Computed values

Formula	Space group	Case	Theory	Remark	Result
single O vacancy near where noncrystalline Al<sub>2</sub>O<sub>3</sub> meets the (11-20) face of ZnO	-	2.3 Å from interface 1 on the ZnO side, site with 4 Zn neighbors	HSE06	one site in one model; this method missed its lab check; includes rebonding	mass-weighted displacement ΔQ between the charge states (+2/0) 14.0 amu^½ Å
monoclinic IGZO	P2/m	complex formed by lithium on the zinc site and a fluorine interstitial defect, cation-ordered structure, total magnetic moment 1 μB for q = -1 and 0 μB for q = -2	r2SCAN	the pair isn't bound at some charges	mass-weighted displacement ΔQ between the charge states (-1/-2) 3.48 amu^½ Å; largest displacement of an atom between the charge states (-1/-2) 0.45 Å
baddeleyite-type hafnium oxide	-	complex formed by aluminum on the hafnium site and aluminum on the hafnium site, spin magnetic moments of 0 and 1 μB in charge states 0 and -1, respectively, metastable in charge state -1	DD-r²SCAN	one charge is never the lowest (negative U)	mass-weighted displacement ΔQ between the charge states (0/-1) 5.48 amu^½ Å; largest displacement of an atom between the charge states (0/-1) 0.60 Å
tetragonal SrTiO3	I4/mcm	Cu on Ti's site, net spin 0 μB at charge +1 and 1 μB at charge 0	DD-r²SCAN	depends on the cell's size; may include a distortion of the host itself	mass-weighted displacement ΔQ between the charge states (+1/0) 2.69 amu^½ Å; largest displacement of an atom between the charge states (+1/0) 0.16 Å
4H-silicon carbide	-	complex formed by scandium on the silicon site and the carbon vacancy, hk configuration, C(h) and Si(k) sites, total magnetic moment 1 μ_B for q = 0 and 0 μ_B for q = -1	HSE06	the spin is unsure	mass-weighted displacement ΔQ between the charge states (0/-1) 1.17 amu^½ Å; largest displacement of an atom between the charge states (0/-1) 0.10 Å
diamond cubic silicon	Fd-3m	complex formed by a substitutional gold impurity and a substitutional germanium impurity, spin magnetic moments of 3 and 2 μB in charge states 0 and -1, respectively, metastable in charge state -1	HISS	the spin is unsure; the pair isn't bound at some charges	mass-weighted displacement ΔQ between the charge states (0/-1) 2.42 amu^½ Å; largest displacement of an atom between the charge states (0/-1) 0.12 Å
Zn substituting for Hf near the a-HfO<sub>2</sub>/a-InGa<sub>3</sub>Zn<sub>2</sub>O<sub>8</sub> interface	-	2.5 Å deep in the a-HfO<sub>2</sub> layer measured from interface 2, bonded to 6 O	HSE06	one site in one model; a metastable level; includes a wider rearrangement of the stack; involves a charge at which the stack's own anions bond to each other; not converged with the cell's size; this method missed its lab check; includes rebonding	mass-weighted displacement ΔQ between the charge states (0/-1) 22.6 amu^½ Å
zinc-blende ZnS	-	sulfur on the zinc site, total magnetic moment 1 μB for q = +1 and 0 μB for q = 0	HISS	-	mass-weighted displacement ΔQ between the charge states (+1/0) 4.48 amu^½ Å; largest displacement of an atom between the charge states (+1/0) 0.59 Å
wurtzite AlN	P63mc	Be on Al's site next to a vacancy of N, net spin 0 μB at charge 0 and 1 μB at charge -1	r2SCAN	-	mass-weighted displacement ΔQ between the charge states (0/-1) 1.52 amu^½ Å; largest displacement of an atom between the charge states (0/-1) 0.15 Å
c-indium oxide	-	silver on the indium site, In site, CN = 6 (O), d<sub>avg</sub> = 2.18 Å, M = 0 μB (q = +2), 1 μB (q = +1)	DD-r²SCAN	-	mass-weighted displacement ΔQ between the charge states (+2/+1) 1.99 amu^½ Å; largest displacement of an atom between the charge states (+2/+1) 0.23 Å
monoclinic zirconia	P2<sub>1</sub>/c	gallium on the zirconium site, spin magnetic moments of 2 and 1 μB in charge states +1 and 0, respectively, metastable in charge state 0	HISS	the same atoms are lower as another defect	mass-weighted displacement ΔQ between the charge states (+1/0) 4.52 amu^½ Å; largest displacement of an atom between the charge states (+1/0) 0.43 Å
beta-silicon nitride	P6<sub>3</sub>/m	tantalum interstitial defect, total magnetic moment 2 μB for q = +3 and 3 μB for q = +2	r2SCAN	-	mass-weighted displacement ΔQ between the charge states (+3/+2) 0.63 amu^½ Å; largest displacement of an atom between the charge states (+3/+2) 0.05 Å
interstitial O near the monoclinic HfO<sub>2</sub>(001)/amorphous SiO<sub>2</sub> interface	-	depth 5.2 Å in amorphous SiO<sub>2</sub> measured from interface 2, bonds to 1 O and 2 Si in the +1 charge state and to 2 Si in the -2 state	HSE06	one site in one model; the defect moves or rebonds away from this site; not converged with the cell's size; this method missed its lab check; includes rebonding	mass-weighted displacement ΔQ between the charge states (0/-2) 14.7 amu^½ Å
cubic magnesium oxide	Fm-3m	zirconium on the magnesium site, total magnetic moment 0 μB for q = +2 and 1 μB for q = +1	HSE06	-	mass-weighted displacement ΔQ between the charge states (+2/+1) 1.11 amu^½ Å; largest displacement of an atom between the charge states (+2/+1) 0.11 Å
C	Fd-3m	Zr on C's site, net spin 0 μB at charge 0 and 1 μB at charge -1	HISS	-	mass-weighted displacement ΔQ between the charge states (0/-1) 4.43 amu^½ Å; largest displacement of an atom between the charge states (0/-1) 0.43 Å
C interstitial near the Al<sub>2</sub>O<sub>3</sub>/4H-SiC(0001) interface	-	depth 4.0 Å in the amorphous Al<sub>2</sub>O<sub>3</sub> from interface 2 with the C-face (000-1) 4H-SiC, bonds to 1 Al and 2 O when charged +2, to 5 Al when charged -4	HSE06	one site in one model; includes a wider rearrangement of the stack; not converged with the cell's size; this method missed its lab check; includes rebonding	mass-weighted displacement ΔQ between the charge states (+2/0) 18.2 amu^½ Å
zinc-blende gallium phosphide	F-43m	cobalt on the gallium site, total magnetic moment 2 μB for q = 0 and 3 μB for q = -1	r2SCAN	depends on the cell's size	mass-weighted displacement ΔQ between the charge states (0/-1) 1.02 amu^½ Å; largest displacement of an atom between the charge states (0/-1) 0.04 Å
α-quartz silica	P3<sub>2</sub>21	complex formed by germanium on the silicon site and a sodium interstitial defect, spin magnetic moments of 1 and 0 μB in charge states 0 and -1, respectively, metastable in charge state 0	r2SCAN	it has rearranged away from the named sites; one charge is never the lowest (negative U)	mass-weighted displacement ΔQ between the charge states (0/-1) 2.92 amu^½ Å; largest displacement of an atom between the charge states (0/-1) 0.18 Å
monoclinic gallium oxide	-	iridium on the gallium site, Ga site, CN = 6 (O), d<sub>avg</sub> = 2.00 Å, M = 1 μB (q = +1), 0 μB (q = 0)	r2SCAN	-	mass-weighted displacement ΔQ between the charge states (+1/0) 1.24 amu^½ Å; largest displacement of an atom between the charge states (+1/0) 0.07 Å
rutile titanium dioxide	-	gold on the titanium site, total magnetic moment 0 μB for q = +1 and 1 μB for q = 0	DD-r²SCAN	one charge is never the lowest (negative U); depends on the cell's size; a lower state was found	mass-weighted displacement ΔQ between the charge states (+1/0) 2.06 amu^½ Å; largest displacement of an atom between the charge states (+1/0) 0.14 Å
α-gallium nitride	-	complex formed by oxygen on the nitrogen site and a hydrogen interstitial defect, spin magnetic moments of 1 and 0 μB in charge states +1 and 0, respectively, metastable in charge state +1	HSE06	one charge is never the lowest (negative U); the pair isn't bound at some charges	mass-weighted displacement ΔQ between the charge states (+1/0) 2.17 amu^½ Å; largest displacement of an atom between the charge states (+1/0) 0.36 Å
rutile SnO2	P42/mnm	C on O's site, net spin 0 μB at charge +4 and 1 μB at charge +3, in a metastable form at charge +3	HSE06	it has rearranged away from the named sites; one charge is never the lowest (negative U); the same atoms are lower as another defect; an unsure charge correction	mass-weighted displacement ΔQ between the charge states (+4/+3) 2.92 amu^½ Å; largest displacement of an atom between the charge states (+4/+3) 0.18 Å
sinoite (disilicon dinitride oxide)	-	iron on the silicon site, total magnetic moment 5 μB for q = -1 and 4 μB for q = -2	r2SCAN	-	mass-weighted displacement ΔQ between the charge states (-1/-2) 1.43 amu^½ Å; largest displacement of an atom between the charge states (-1/-2) 0.19 Å
BN	F-43m	Zn on B's site, net spin 1 μB at charge 0 and 0 μB at charge -1	r2SCAN	-	mass-weighted displacement ΔQ between the charge states (0/-1) 0.36 amu^½ Å; largest displacement of an atom between the charge states (0/-1) 0.03 Å